With BLYP, we obtain for Rb3BrI2 (P-3m1) an electron band mass of 0.36 m_e. With GGA-PBEsol, we obtain for Al2NP (Pmc2_1) an electron band mass of 0.24 m_e. With rVV10, we obtain for BiGaO3 (R-3) (remark: doubtful: it relaxed to a cell whose proportions differ from the given one's by over 8%) an electron band mass of 0.96 m_e. With GGA-PBEsol, we obtain for Hg3Mg3ZnSe7 (R3) an electron band mass of 0.08 m_e. Calculations on CsRb2ReO4 (I-4) with GGA-PBEsol (remark: doubtful) yield an electron band mass of 2.24 m_e. With mBJ, we obtain for K2CaMgP2 (P-4m2) an electron band mass of 0.31 m_e. Calculations on SrBi2HfO6 (R3) with TASK yield an electron band mass of 0.95 m_e. Calculations on ScAl2N3 (I-4m2) with TPSS yield an electron band mass of 0.46 m_e. With r²SCAN, we obtain for Ag4C2SO5 (Pm) an electron band mass of 1.16 m_e. With r2SCAN+D3(BJ)-ATM, we obtain for Sr2ScSbO6 (R-3) an electron band mass of 0.63 m_e. Calculations on ZnHgGe2O6 (R3) with GGA-PBEsol yield an electron band mass of 0.15 m_e. Calculations on CdIn2PbCl6 (R3) with LDA yield an electron band mass of 0.45 m_e. Calculations on ZrSi2C3 (P3m1) with r²SCAN (remark: doubtful) yield an electron band mass of 0.62 m_e. Calculations on Ba2HfPdO6 (Fm-3m) with HLE17 (remark: doubtful) yield an electron band mass of 0.39 m_e. With GGA-PBEsol, we obtain for SnGeSi4 (Imm2) (remark: doubtful: the gap is so narrow that the bands may be inverted) an electron band mass of 0.28 m_e. With r²SCAN, we obtain for YSc2GaN4 (Cmmm) an electron band mass of 0.29 m_e. With HSE, we obtain for MgZn2Se3 (Cm) an electron band mass of 0.15 m_e. Calculations on In3AlS6 (Cm) with r2SCAN+D4 yield an electron band mass of 0.58 m_e. With LMBJ, we obtain for SrOF (C2/m) (remark: doubtful) an electron band mass of 2.65 m_e. Calculations on Cd4S2SeTe (I-4) with LDA yield an electron band mass of 0.06 m_e. Calculations on CsRbLi2Mg2O4 (Cm) with TASK yield an electron band mass of 0.54 m_e. Calculations on BeAg2SiSe4 (I-4) with r²SCAN yield an electron band mass of 0.17 m_e. With LDA, we obtain for Mg2SeI2 (P-3m1) an electron band mass of 0.37 m_e. Calculations on LiMgP (R-3m) with SCAN+rVV10 yield an electron band mass of 0.32 m_e.